First-principles data

Calculations on Hf2ZrIn3C6 (space group P2/m, no. 10) with PBEsol yield a formation energy of 0.39 eV per atom.
Calculations on K2Ba3SrCa2 (space group R3m) with PBE yield a formation energy of 0.12 eV per atom.